Q: What does r2SCAN give for a 2D sheet of InSe?
A: The E_vac − E_CBM is 4.27 eV.

Task: estimate the HLE17 result for a sheet of GeBiSbTe4 (+2.4% biaxial strain in its plane) (remark: doubtful).
Answer: E_vac − E_CBM 6.33 eV

Task: estimate the PBEsol result for a 2D sheet of Ga4TeSeS2 (uniaxial strain of +1.5% parallel to the shortest primitive vector) (remark: doubtful).
Answer: E_vac − E_CBM 4.20 eV

Task: estimate the r2SCAN+D3(BJ) result for a 2D sheet of TiSn3Se8 (uniaxially strained in-plane by +1.5%, normal to a shortest lattice vector).
Answer: E_vac − E_CBM 5.91 eV

Q: What does PBEsol give for a 2D sheet of AlSe (in-plane ε_xx = ε_yy = +1%)?
A: The E_vac − E_CBM is 3.94 eV.

Task: estimate the PBEsol result for a 2D sheet of InGaSSe (in-plane ε_xx = ε_yy = +0.75%).
Answer: E_vac − E_CBM 3.70 eV

Task: estimate the PBE0@PBE result for a 2D sheet of B2NSb (in-plane ε_xx = ε_yy = +2.25%).
Answer: E_vac − E_CBM 3.67 eV

Task: estimate the LDA+SOC result for a 2D sheet of ordered AlSe0.5S0.5.
Answer: E_vac − E_CBM 4.22 eV

Task: estimate the rev-vdW-DF2 result for a sheet of CrAsS4 (on the lattice of CrPS4).
Answer: E_vac − E_CBM 5.66 eV

Q: What does r2SCAN give for a 2D sheet of PbI2?
A: The E_vac − E_CBM is 3.76 eV.

Task: estimate the HSE06 result for a sheet of Bi2O2ClBr (+1% biaxial strain in its plane).
Answer: E_vac − E_CBM 4.73 eV

Q: What does LDA give for a sheet of CoCrS2Br2 (-2% uniaxial strain along a shortest lattice vector)?
A: The E_vac − E_CBM is 5.70 eV.

Task: estimate the PBEsol result for a sheet of SnS2 (+2.4% biaxial strain in its plane).
Answer: E_vac − E_CBM 5.32 eV

Task: estimate the PBEsol result for a 2D sheet of SnZnSe2 (in-plane ε_xx = ε_yy = +2.4%) (remark: doubtful).
Answer: E_vac − E_CBM 4.31 eV

Task: estimate the HSEsol result for a sheet of GaB3N2P2 (-1% uniaxial strain in its plane, at right angles to a shortest lattice vector) (remark: doubtful).
Answer: E_vac − E_CBM 3.31 eV

Q: What does r2SCAN+rVV10 give for a sheet of K2O?
A: The E_vac − E_CBM is 1.05 eV.

Q: What does PBEsol give for a sheet of ScSbSe3 (+0.8% biaxial strain in its plane) (remark: doubtful)?
A: The E_vac − E_CBM is 5.16 eV.

Q: What does HSE06 give for a 2D sheet of ordered PbSe0.5Te0.5 (same cell size and shape as Sn2SeTe) (remark: doubtful)?
A: The E_vac − E_CBM is 3.32 eV.

Q: What does HSE06+D3(BJ) give for a 2D sheet of SnGeBi4Se8 (remark: doubtful)?
A: The E_vac − E_CBM is 5.74 eV.

Q: What does r2SCAN give for a 2D sheet of B2NP (same cell size and shape as B2NAs)?
A: The E_vac − E_CBM is 3.66 eV.

Q: What does PBEsol give for a sheet of Sn4Se3Te (on the lattice of Ge4Se3Te) (remark: doubtful: the cells may differ in a second way, such as a distortion that only some of them made, so their differences needn't come from the stated change)?
A: The E_vac − E_CBM is 3.45 eV.

Task: estimate the LDA result for a sheet of SnGeS3 (+3% biaxial strain in its plane).
Answer: E_vac − E_CBM 4.03 eV

Task: estimate the r2SCAN result for a 2D sheet of Ge2Bi2Te5.
Answer: E_vac − E_CBM 4.17 eV

Task: estimate the HSE12s result for a sheet of Ge2SeTe (-1.5% uniaxial strain along a shortest lattice vector) (remark: doubtful).
Answer: E_vac − E_CBM 3.40 eV

Q: What does PBEsol give for a sheet of HfO2?
A: The E_vac − E_CBM is 2.96 eV.